gaseous Ir(SiClF2)Cl2 by PBE0-D3(BJ)//ωB97X-D3(BJ) (remark: the singlet is spin-contaminated, so the true gap may be twice this; strong spin-orbit coupling is left out) => singlet–triplet energy difference (singlet minus triplet) 17.6 kJ/mol
gaseous Mo(CH3O)3Cl by PBE0-D3(BJ)//ωB97X-D3(BJ) (remark: the singlet is spin-contaminated, so the true gap may be twice this) => singlet–triplet energy difference (singlet minus triplet) 37.1 kJ/mol